A pair made of substitutional molybdenum on the indium site and substitutional zinc on the indium site in bixbyite In₂O₃ (charge +2, on the In site with 6 O at 2.13 to 2.23 Å, atom: Mo with 6 O at 1.81 to 2.18 Å, part of the defect) was studied in r2SCAN ΔSCF (remark: such values missed their lab check, which had only other elements; less sure, as charge may have moved towards the hole), where its core-level Mo 3d binding-energy shift (relative to Mo on In's site at charge +3) equals -0.48 eV and its final-state (screening) part of the Mo 3d shift (relative to Mo on In's site at charge +3) equals 0.01 eV.
A Mo atom (bonded to 1 O at 2.23 Å, 9 Mo at 2.65 to 3.32 Å and 1 Al at 2.71 Å; bonded to the added Al; in the electrode's outer plane) at Al on Mo's site (in the electrode's outer plane) in a stack of monoclinic HfO2(010) between Mo(110) electrodes was studied in LAK ΔSCF on r2SCAN geometries (remark: atoms' shifts narrowly missed their lab check; one small model of the interface), where its core-level Mo 3d binding-energy shift (relative to the same atom without the defect) equals -0.15 eV.
A Mo atom (bonded to 1 O at 2.19 Å, 9 Mo at 2.61 to 3.12 Å and 1 Y at 3.46 Å; bonded to the added Y; in the electrode's outer plane) at Y on Al's site (2.4 Å into the amorphous Al2O3 from the electrode's outer plane) in a stack of Mo(110)/a-Al₂O₃/Mo(110) (+6.2 O/nm²) was studied in PBEsol ΔSCF on r2SCAN geometries (remark: atoms' shifts narrowly missed their lab check; one small model of the interface; the stack has a lower, rebuilt form), where its core-level Mo 3d binding-energy shift (relative to the same atom without the defect) equals -0.12 eV, its initial-state part of the Mo 3d shift (relative to the same atom without the defect) equals -0.10 eV and its final-state (screening) part of the Mo 3d shift (relative to the same atom without the defect) equals -0.02 eV.